First-principles data

Formula	Symmetry	System	Method	Remark	Result	experiment
Ca₂SrAs₂	P-3m1	-	DFT-PBEsol	-	reciprocal of the direction-averaged inverse hole effective mass 0.493 m_e; VRH shear modulus G 21.68 GPa; Hill Young's modulus EH 54.99 GPa; elastic modulus C11 72.22 GPa; elastic modulus C12 32.58 GPa	-
TaLaPb₂O₆	R-3	-	DFT-HSE06	-	formation energy per atom -2.34 eV per atom	-
AlAg₃	Cmmm	-	DFT-PBEsol	without LO-TO splitting	highest-frequency Γ mode without LO–TO splitting 219 1/cm	-
LiMgPtBi	F-43m	-	DFT-HSE06	-	formation energy per atom -0.58 eV per atom	-
PdPtZr₂Si₂	P-6m2	-	DFT-PBEsol	without LO-TO splitting	highest-frequency Γ mode without LO–TO splitting 362 1/cm	-
C15 Cr₂Nb	-	ε = +2.4% along [110], all other strain components zero	DFT-r2SCAN	-	frequency of the lowest Γ-point optical mode (negative values denote imaginary frequencies) 185.4 1/cm	-
AlCuSr₂	R3m	in the Sr₂PtAl lattice	DFT-HSE06	without LO-TO splitting	highest-frequency Γ mode without LO–TO splitting 249 1/cm	-
ordered PtGeTe₀.₅S₀.₅	P2₁	-	GAM	-	volume per atom 20.5 Å^3/atom	-
Sn₅GeSi₃C₃	Cm	(010) biaxial strain, ε∥ = +2%, ε⊥ = 0	DFT-HSE06	-	D(E) averaged from about 0.4 eV below to about 0.4 eV above EF 0.061 states/eV per atom; strain energy per atom 11.12 meV/atom; average of the two in-plane principal stresses (tension taken as positive) 4.179 GPa	-
BiNbBaO₆	P312	-	DFT-HSE06	without LO-TO splitting	highest-frequency Γ mode without LO–TO splitting 710 1/cm	-
open-framework silicon (Si24)	Cmcm	[010], [001] shear strain component = +1.12%	DFT-r2SCAN	-	strain energy per atom 0.312 meV/atom; τ 0.411 GPa	-
HfNi₂Ge₂	I4/mmm	-	DFT-r2SCAN	-	frequency of the lowest Γ-point optical mode (negative values denote imaginary frequencies) 98.56 1/cm; phonon-limited basal-plane resistivity at 300 K 25.60 μΩ-cm; phonon resistivity ρph parallel to c at T = 300 K 13.52 μΩ-cm; electron-phonon coupling strength λ 0.422; electronic mean free path ℓ at 300 K 5.931 nm	-
GaAlP2	C2/m	at 2 GPa	DFT-r2SCAN	-	volume per atom 20.2 Å^3/atom	-
ordered Ca₃Al₁.₅Ga₀.₅As₄	P1	-	QSGW	-	calculated energy band gap 1.88 eV	-
anatase TiO2	I41/amd	+0.75% uniaxial strain along [100]	DD-PBE0	-	calculated energy band gap 3.55 eV	unstrained TiO2 (anatase, I41/amd): band gap 3.28 eV (commercial powder, 9 m2/g)
SnGe7Si4	P1	-	DFT-r2SCAN	-	formation energy per atom 0.04 eV per atom	-
Pb₂HfBaO₆	P4mm	-	DFT-PBEsol	doubtful: two programs disagree under PBEsol	reciprocal of the direction-averaged inverse hole effective mass 1.052 m_e	-
Al₂ZnCr	I-4m2	-	DFT-HSE06	doubtful: a missing or small moment may come from starting with too little spin, or none	elastic modulus C44 109.7 GPa	-
In4SnPb3	C222	-	MACE-MPA-0 (machine-learned potential)	-	volume per atom 29.2 Å^3/atom	-
InGaOs	I4mm	-	DFT-PBEsol	-	elastic modulus C44 117.1 GPa; Poisson's ratio (Hill) 0.269; longitudinal sound velocity vl (polycrystalline) 4.600 km s⁻¹; transverse sound velocity vt of the polycrystalline aggregate 2.588 km s⁻¹; Debye temperature derived from elastic moduli 338.9 K	-
InCu₄Pd	Cmmm	-	DFT-HSE06	-	volume per atom 14.1 Å^3/atom	-
In₂ZrY₂	Immm	-	DFT-PBEsol	-	D(E) averaged from about 0.2 eV below to about 0.2 eV above EF 1.091 states/eV per atom; VRH shear modulus G 34.27 GPa; Hill Young's modulus EH 88.28 GPa; directionally averaged bare plasma frequency 2.944 eV; directionally averaged resistivity–mean free path product 17.23 10⁻¹⁶ Ω m²; Poisson's ratio (Hill) 0.288	-
ordered Sc₀.₄Ga₀.₄Al₀.₂N	R3m	-	DFT-PBEsol	-	elastic modulus C13 98.51 GPa; elastic modulus C33 472.7 GPa; elastic modulus C44 103.7 GPa; Poisson's ratio (Hill) 0.262; longitudinal sound velocity vl (polycrystalline) 8.511 km s⁻¹; transverse sound velocity vt of the polycrystalline aggregate 4.830 km s⁻¹	-
Sn5SSe2Te2	R3m	-	PET-OMAD-S (machine-learned potential)	-	frequency of the lowest Γ-point optical mode (negative values denote imaginary frequencies) 19.25 1/cm	-